Simulation summary

compound, symmetry, method, remark, result
MgCu₄Sb, #216, r²SCAN, -, V/N 14.6 Å3/atom
Ni₂IrO₄, #71, r²SCAN+U, not an altermagnet, transport spin polarization for the optimal current direction 0.00 %; maximum altermagnetic spin splitting 0.00 eV; average altermagnetic spin splitting 0.000 eV